DFT results

* HfTiMoCo (F-43m, #216): r²SCAN nearest neighbours (Hf–Mo) 2.72 Å, nearest neighbours (Ti–Co) 2.72 Å
* Ba2MgAg3 (Fmmm, #69): r²SCAN nearest neighbours (Mg–Ag) 2.79 Å, nearest neighbours (Ba–Ag) 3.59 Å
* CaNiSb (Pnma, #62): r²SCAN nearest neighbours (Ni–Sb) 2.59 Å, nearest neighbours (Ca–Ni) 3.03 Å
* SrCo3P2 (C2/m, #12): r²SCAN nearest neighbours (Co–P) 2.17 Å, nearest neighbours (Sr–P) 2.99 Å
* CrFe2Ni (Cmm2, #35): r²SCAN nearest neighbours (Cr–Ni) 2.42 Å, nearest neighbours (Fe–Fe) 2.44 Å
* SrCa2Zn (Pnma): r²SCAN nearest neighbours (Ca–Zn) 3.12 Å, nearest neighbours (Sr–Zn) 3.25 Å
* Cs2PtCl3F (Amm2, #38): r²SCAN+rVV10 nearest neighbours (Pt–F) 2.03 Å, nearest neighbours (Pt–Cl) 2.28 Å, nearest neighbours (Cs–F) 3.06 Å
* SrRhAsO6 (P312, #149): r²SCAN nearest neighbours (As–O) 1.84 Å, nearest neighbours (Rh–O) 1.95 Å, nearest neighbours (Sr–O) 2.53 Å
* HfTiMn2 (Fm-3m): r²SCAN nearest neighbours (Hf–Mn) 2.77 Å, nearest neighbours (Ti–Mn) 2.77 Å
* ScZr2GaC (P4/mmm, #123): r²SCAN nearest neighbours (Sc–C) 2.21 Å, nearest neighbours (Zr–C) 2.25 Å, nearest neighbours (Zr–Ga) 3.16 Å
* CsKNp2O7 (P4/mmm, #123): r²SCAN+U nearest neighbours (Np–O) 1.85 Å, nearest neighbours (K–O) 2.91 Å, nearest neighbours (Cs–O) 3.32 Å
* Fe3CuAl4 (P4/mmm, #123): r²SCAN nearest neighbours (Fe–Al) 2.50 Å, nearest neighbours (Cu–Al) 2.58 Å